Calculated properties

- Sc3Co2Ga (P4/mmm), neutral Sc vacancy (13-fold site), 24-atom cell, from the pure elements: r²SCAN (remark: doubtful) formation energy 3.25 eV
- Sc2GeSe (R-3m, No. 166), neutral interstitial boron, vs. pure elements, 28 atoms/cell: PET-MAD-S 1.6 (machine-learned potential) formation energy 0.57 eV
- GaV5Ge2 (C2/c, No. 15), neutral germanium antisite on the gallium site, vs. pure elements, 32 atoms/cell: SG4 (remark: doubtful: it includes the strain energy of another functional's geometry) formation energy -0.50 eV
- Sn3Zn5Sr2 (P4mm, No. 99), neutral tin-site vacancy (site 2 of 3), vs. pure elements, 30 atoms/cell: r²SCAN formation energy 1.08 eV
- BaFeP (P4/nmm), neutral Fe vacancy, 24-atom cell, from the pure elements: r²SCAN formation energy 1.17 eV
- Al2In5P4Sb3 (Cm, No. 8), neutral indium-site vacancy (site 1 of 5), vs. pure elements, 42 atoms/cell: LDA (remark: doubtful: it includes the strain energy of another functional's geometry) formation energy 1.94 eV
- Al4Ga3Ba2Ge (P-4m2, No. 115), neutral native gallium interstitial, vs. pure elements, 40 atoms/cell: HSE06 (remark: doubtful: it includes the strain energy of another functional's geometry) formation energy 2.45 eV
- Ni4TaP2 (P4_2/mnm, No. 136), neutral phosphorus-site vacancy, vs. pure elements, 28 atoms/cell: PBEsol formation energy 3.61 eV
- SnSi5 (Cmc2_1, No. 36), neutral tin-site vacancy, Si-rich limit, 36-atom supercell: r²SCAN formation energy 4.07 eV
- La5PdCu2 (Fmmm), neutral Cu-on-Pd antisite, 32-atom cell, from the pure elements: r²SCAN+SOC (remark: doubtful: it includes the strain energy of another functional's geometry) formation energy 1.44 eV
- Mg5In6Al (Immm), neutral In vacancy (next to 1 Al, 4 In and 7 Mg), 36-atom cell, from the pure elements: HSE06 (remark: doubtful: it includes the strain energy of another functional's geometry) formation energy 0.70 eV
- TaVAl (Imma), neutral Ta-on-V antisite, 36-atom cell, from the pure elements: HSE06 (remark: doubtful: it includes the strain energy of another functional's geometry) formation energy 0.47 eV
- Ca5Au2Sn (Fmmm), neutral Sn vacancy, 32-atom cell, from the pure elements: r²SCAN+SOC formation energy 2.42 eV
- ZnBe2Te3 (Cc, No. 9), neutral beryllium antisite on the zinc site, vs. pure elements, 36 atoms/cell: r²SCAN+D4 (remark: doubtful: it includes the strain energy of another functional's geometry) formation energy 0.24 eV
- In2ZnZr3 (P4/mmm, No. 123), neutral interstitial hydrogen, vs. pure elements, 24 atoms/cell: optPBE-vdW (remark: doubtful: it includes the strain energy of another functional's geometry) formation energy 0.25 eV
- Ga2In4PAs5 (P1, No. 1), neutral indium-site vacancy (site 1 of 4), vs. pure elements, 36 atoms/cell: r²SCAN formation energy 3.66 eV
- GaAl3Sb4 (Amm2), neutral Sb vacancy (next to 2 Al and 2 Ga), 32-atom cell, from the pure elements: LAK (remark: doubtful: it includes the strain energy of another functional's geometry) formation energy 3.44 eV
- Nb4TaZrN6 (P3m1, No. 156), neutral niobium-site vacancy (site 2 of 4), vs. pure elements, 48 atoms/cell: PBEsol formation energy 2.34 eV
- Zr2TaWC4 (P2/m), neutral Zr vacancy (site 1 of 2), 32-atom cell, from the pure elements: PET-MAD-S 1.6 (machine-learned potential) formation energy 5.26 eV
- Y6ScAlN8 (P2/m), neutral N vacancy (site 4 of 4), 32-atom cell, from the pure elements: OFR2 (remark: doubtful: it includes the strain energy of another functional's geometry) formation energy 3.96 eV
- Sn4InSr (Immm, No. 71), neutral indium-site vacancy, vs. pure elements, 24 atoms/cell: r²SCAN+SOC (remark: doubtful: it includes the strain energy of another functional's geometry) formation energy 0.09 eV
- Be2MgP2 (P-3m1, No. 164), neutral beryllium-site vacancy, vs. pure elements, 45 atoms/cell: SCAN formation energy 2.18 eV
- PtRh2Fe (P4/mmm, No. 123), neutral rhodium antisite on the platinum site, vs. pure elements, 32 atoms/cell: HSE06 (remark: doubtful: it includes the strain energy of another functional's geometry) formation energy 0.44 eV
- RbCsTeSe (P3m1, No. 156), neutral native tellurium interstitial, vs. pure elements, 36 atoms/cell: HSE06 (remark: doubtful: it includes the strain energy of another functional's geometry) formation energy 1.16 eV
- PbInRh3S2 (R-3m, No. 166), neutral sulfur-site vacancy, vs. pure elements, 28 atoms/cell: r²SCAN formation energy 2.78 eV
- SrLi2Se2 (P-3m1, No. 164), neutral native strontium interstitial, vs. pure elements, 30 atoms/cell: SOGGA formation energy 2.28 eV
- Ir2WNb (Pmmm, No. 47), neutral tungsten-site vacancy, vs. pure elements, 32 atoms/cell: r²SCAN formation energy 2.80 eV
- Cu3AsSe4 (Pmn2_1, No. 31), neutral native selenium interstitial, vs. pure elements, 32 atoms/cell: PBEsol formation energy 1.20 eV
- La5PSe4 (I4/mmm, No. 139), neutral lanthanum-site vacancy (next to 1 P and 5 Se), vs. pure elements, 30 atoms/cell: r²SCAN+D3(BJ)-ATM formation energy 2.87 eV
- Cd6MgSe6Te (R3m, No. 160), neutral cadmium-site vacancy (site 4 of 6), vs. pure elements, 42 atoms/cell: HSE06 (remark: doubtful: it includes the strain energy of another functional's geometry) formation energy 4.56 eV
- In3Pd4Mg (I4/mmm, No. 139), neutral magnesium-site vacancy, vs. pure elements, 32 atoms/cell: optB86b-vdW (remark: doubtful: it includes the strain energy of another functional's geometry) formation energy 2.27 eV
- WTiB2 (Pmc2_1, No. 26), neutral native boron interstitial, vs. pure elements, 32 atoms/cell: r²SCAN+SOC formation energy 3.88 eV